Computed values

marcasite FeS2, (010)-oriented surface, film 10.8 angstroms in thickness; PBE (remark: doubtful); computed smallest direct gap: 0.445 eV
zinc-blende AlP [F-43m], (110) surface, 9.6 Å film; HSE06; computed smallest direct gap: 1.996 eV [experimental value: bulk AlP (zincblende, F-43m): smallest direct gap = 3.62 eV (300 K, excitonic gap, photoluminescence)]